Simulation summary

crystal, space group, method, unscreened plasma energy of free electrons [eV], least unscreened plasma energy over polarisations [eV], lowest plasmon [eV], sunlight absorbed by an opaque piece [%], daylight through a 10 nm film [%], width of hyperbolic range [eV]
CoGa6Sr, No. 123, DFT-r2SCAN, 4.91, 4.04, 13.92, 38, 22, 0.00